Calculated properties

formula, space group, functional, remark, bulk modulus divided by modulus of rigidity, longitudinal wave speed c_L [km s⁻¹], v_t [km s⁻¹], mean sound velocity v_m [km s⁻¹], Debye temperature [K], theoretical minimum κ_L [W/(m·K)]
Ba2Pd6AgGe, C2/m, DFT-r2SCAN, "metallic, and in good metals electrons carry most of the heat", 2.57, 3.66, 1.85, 2.08, 220, 0.52